Within PW6B95-D3(BJ)//ωB97X-D3(BJ), the protolytic elimination of HCl from GeCl$_{4}$ + H$_{2}$O$_{2}$ to form GeCl$_{3}$OOH in the gas phase (remark: the same calculation in ωB97M-V missed its lab check on activation energies) is found to have a singlet TS enthalpy relative to isolated reactants (T = 298 K) of 94.3 kJ mol⁻¹. Within PBE0-D3(BJ)//ωB97X-D3(BJ), the protolytic elimination of H$_{2}$ from SiH$_{2}$I$_{2}$ + H$_{2}$O$_{2}$ to form SiHI$_{2}$OOH in the gas phase (remark: the same calculation in ωB97M-V missed its lab check on activation energies) is found to have a singlet TS enthalpy relative to isolated reactants (T = 298 K) of 120.9 kJ mol⁻¹. the abstraction reaction ZrF$_{4}$ + GeH$_{3}$ → ZrF$_{3}$ + GeH$_{3}$F in the gas phase was studied in r2SCAN-D4//ωB97X-D3(BJ) (remark: the same calculation in ωB97M-V missed its lab check on activation energies; the saddle lies below the separated products), where its activation enthalpy ΔH‡ at 298 K for the doublet pathway from isolated reactants equals 78.9 kJ mol⁻¹. Within PW6B95-D3(BJ)//ωB97X-D3(BJ), gas-phase Hf(N(CH$_{3}$)$_{2}$)4 + CH$_{3}$ -> Hf(CH$_{3}$NCH$_{2}$)(N(CH$_{3}$)$_{2}$)3 + CH$_{4}$ (remark: the same calculation in ωB97M-V missed its lab check on activation energies) is found to have an activation enthalpy ΔH‡ at 298 K for the doublet pathway from isolated reactants of 20.2 kJ mol⁻¹.